Li7O2Cl3 (I4/mmm), at 3 GPa / r²SCAN / atomic volume 11.8 A^3/atom
ordered AlSb0.5As0.5 (P4/mmm) / PBEsol / average DOS within approximately ±0.4 eV of the Fermi level 0.446 states/eV per atom / maximum zone-centre vibrational frequency of the computational cell 278.9 cm⁻¹
CoAs2O6 (P-31m) / HSE06 (remark: not the ground state) / net magnetic moment μ 0.33 μ_B/atom
ScLiO2 (P63/mmc) / optB88-vdW (remark: without LO-TO splitting) / top zone-centre optical mode 936 cm⁻¹